First-principles data

We ran r2SCAN+U on TaWO5 in C2/c and found that its electron mass (normal to the bc plane) is 0.32 m_e, its electron mass (along b) is 0.88 m_e and its electron mass (along c) is 2.0 m_e. When monoclinic AuPS2 in Pm is calculated with r2SCAN+rVV10, the electron mass (along b) is 0.17 m_e, the electron mass (at 3° from the normal to the bc plane) is 0.78 m_e and the electron mass (at 3° from c) is 1.1 m_e. When LiRhF5 in C2/c is calculated with DFT (r2SCAN), the electron mass (along [101]) is 9.1 m_e and the electron mass (along b) is 16 m_e. When orthorhombic Ba2O5OsRb in Immm is calculated with DFT (r2SCAN), the electron mass (along a) is 0.84 m_e. We ran r2SCAN+U on KMn3AlO8 in Cm and found that its electron mass (along b) is 3.9 m_e and its electron mass (along a) is 14 m_e. When monoclinic Br6K3NaTl2 in C2/m is calculated with r2SCAN+rVV10, the electron mass (at 2° from a) is 0.45 m_e, the electron mass (along b) is 0.46 m_e and the electron mass (at 2° from the normal to the ab plane) is 1.3 m_e. We ran r2SCAN+rVV10 on C9H8N2O7S in P-1 and found that its electron mass (at 20° from b) is 1.7 m_e, its electron mass (at 17° from c) is 3.7 m_e and its electron mass (at 4° from the normal to the bc plane) is 7.3 m_e. When Y2ZnTe4 in Pnma is calculated with r2SCAN+rVV10, the electron mass (along a) is 0.28 m_e, the electron mass (along b) is 0.46 m_e and the electron mass (along c) is 1.8 m_e. When Co4(C2O4)(PO4)2·2H2O in P21/c is calculated with r2SCAN+U+rVV10, the electron mass (along b) is 5.6 m_e and the electron mass (at 6° from the normal to the ab plane) is 33 m_e. When monoclinic BrCuIO2Pb2 in Cm is calculated with r2SCAN+rVV10, the electron mass (along b) is 0.75 m_e, the electron mass (at 2° from c) is 0.92 m_e and the electron mass (at 2° from the normal to the bc plane) is 1.5 m_e. When tetragonal manganese selenide in P4/nmm is calculated with r2SCAN+rVV10, the electron mass (in the ab plane) is 1.3 m_e and the electron mass (along c) is 1.1 m_e. We ran r2SCAN+U on monoclinic CLi2MnO7P in P21/m and found that its electron mass (along b) is 0.51 m_e and its electron mass (along c) is 7.1 m_e.